Calculated properties

MACE-MPA-0+D3(BJ) (machine-learned potential) gives As4OSe4Te in Cm a volume of 23 Å³/atom.

r2SCAN predicts that Sc2AlN3 in Immm has a calculated smallest direct gap of 2.078 eV.

rigid-ion Morse (force field) predicts that ordered Sn0.25Si0.75O2 in C2/m (biaxially strained by +2% in the (010) plane) has a volume of 9 Å³/atom.

PBE+U predicts that Gd2Y6Rh5B12 in C2/m has a lattice constant a of 28.24 Å, a lattice constant b of 3.637 Å, a lattice constant c of 7.352 Å and a β of the conventional cell of 104.5 °.